DFT results

At the r2SCAN+rVV10 level, wurtzite-structure ZnO with 8.33% cation-site occupancy by indium and 4.17% charge-compensating metal-site vacancies (unstressed single-domain crystal, disorder represented by a single Zn42In4O48 quasirandom cell) (remark: this method missed its lab check) shows a piezoelectric charge coefficient (d33) of 23.8 pm/V, a piezoelectric charge coefficient (d31) of -9.7 pm/V, a piezoelectric charge coefficient (d15) of -13.1 pm/V and a thin-film piezoelectric coefficient d33,f along c, substrate-clamped of 11.99 pm/V.